{"formula": "Y2C3N6", "sg": "C2/m", "xc": "PBEsol", "average electron effective mass [m_e]": 0.78}
{"formula": "MgCdZn2S4", "sg": "Amm2", "xc": "LDA", "average electron effective mass [m_e]": 0.17}
{"formula": "LaRhH6", "sg": "R-3m", "xc": "LDA", "average electron effective mass [m_e]": 0.51}
{"formula": "Cd6Zn2SSe7", "sg": "P3m1", "xc": "rev-vdW-DF2", "average electron effective mass [m_e]": 0.05}